We ran rev-vdW-DF2 on SnSe2 (tin(IV) selenide) (space group R-3m) (on the lattice of ZrSe2) and found that its bulk modulus is 33 GPa. We ran HSE06 on ordered Sr0.5Ba0.5O2 (space group C2) (on the lattice of SrCaO4) and found that its calculated smallest direct gap is 5.399 eV. When TlCuSe2 (space group P-4m2) is calculated with r2SCAN, the density is 6.865 g/cm³, the mean distance to the nearest neighbour is 2.493 Å, the lattice constant a is 4.195 Å, the lattice constant c is 5.854 Å and the mean distance from the Se site to its 4 nearest neighbours is 2.566 Å. Experiment gives TlCuSe2 (chalcopyrite, I-42d) a density of 7.08 g/cm³. When Ni2PtMo6 (space group P-3m1) is calculated with PBEsol, the calculated band gap is 0.00 eV.